Simulation summary

Formula	Space group	Theory	Result
PmMnOSe2	P4/nmm	r2SCAN	distance between the nearest promethium and oxygen atoms 2.30 Å; distance between the nearest manganese and selenium atoms 2.39 Å
Sc2Al3	No. 43	r2SCAN	shortest Al–Al bond length 2.66 Å; distance between the nearest scandium and aluminum atoms 2.91 Å
Rb2GdF6	No. 189	r2SCAN	distance between the nearest gadolinium and fluorine atoms 2.30 Å; distance between the nearest rubidium and fluorine atoms 2.77 Å
Dy3S4	No. 220	r2SCAN	distance between the nearest dysprosium and sulfur atoms 2.76 Å